DFT results

## ordered LuCl1.5I1.5 (space group P-6)
r2SCAN meta-GGA results
remark: doubtful
electron band mass: 0.79 mₑ

## MgCdZn2O4 (space group Cmmm)
LDA (VWN) results
electron band mass: 0.19 mₑ

## Al6AsN5 (space group P31m)
DFT (PBEsol) results
electron band mass: 0.26 mₑ

## Ba3Zn3AsP2H3 (space group R3)
SG4 results
electron band mass: 0.20 mₑ